Within RPBE on rescaled r2SCAN geometries, the bound O–vacancy pair, with the vacancy on the Si site, in IrSi (No. 62) (O adjacent to 2 Si and 1 Ir) (remark: not checked against measurements) is found to have a vacancy trapping energy of interstitial oxygen neglecting zero-point energy (positive when trapping is favorable) of 1.20 eV and an O–vacancy binding energy (relative to interstitial O, positive for attraction, with r2SCAN ZPE correction) of 1.23 eV.
Within r2SCAN+rVV10 on rescaled r2SCAN geometries, O bound to a monovacancy in Ru (No. 194) (O coordinated by 3 Ru) (remark: not checked against measurements) is found to have a vacancy trapping energy of interstitial oxygen neglecting zero-point energy (positive when trapping is favorable) of 2.66 eV and an O–vacancy binding energy (relative to interstitial O, positive for attraction, with r2SCAN ZPE correction) of 2.70 eV.
Within r2SCAN+rVV10 on rescaled r2SCAN geometries, the bound O–vacancy pair, with the vacancy on the W site, in WC (No. 187) (O surrounded by 5 W and 1 C, with matrix C pushed off the regular sites) (remark: not checked against measurements) is found to have a vacancy trapping energy of interstitial oxygen neglecting zero-point energy (positive when trapping is favorable) of 4.36 eV and an O–vacancy binding energy (relative to interstitial O, positive for attraction, with r2SCAN ZPE correction) of 4.42 eV.
Within PBEsol on rescaled r2SCAN geometries, the bound O–vacancy pair, with the vacancy on the N site, in Ti2N (No. 136) (O coordinated by 6 Ti) (remark: not checked against measurements) is found to have a vacancy trapping energy of interstitial oxygen neglecting zero-point energy (positive when trapping is favorable) of 1.86 eV and an O–vacancy binding energy (relative to interstitial O, positive for attraction, with r2SCAN ZPE correction) of 1.85 eV.
O trapped at a vacancy of Al in TiAl (P4/mmm) (O next to 1 Al and 4 Ti, one Ti atom moved from its own site to a site of Al) was studied in PBEsol on rescaled r2SCAN geometries (remark: not checked against measurements; run without spin, though r2SCAN would give the crystal moments), where its vacancy trapping energy of interstitial oxygen neglecting zero-point energy (positive when trapping is favorable) equals 1.39 eV and its O–vacancy binding energy (relative to interstitial O, positive for attraction, with r2SCAN ZPE correction) equals 1.40 eV.
Within r2SCAN on rescaled RPBE geometries, O bound to a monovacancy in Co (No. 194) (FM, O coordinated by 5 Co) (remark: not checked against measurements; this functional tends to overestimate metals' moments) is found to have a vacancy trapping energy of interstitial oxygen neglecting zero-point energy (positive when trapping is favorable) of 1.10 eV and a vacancy trapping energy of interstitial oxygen (ZPE from RPBE, positive if trapping is favorable) of 1.11 eV.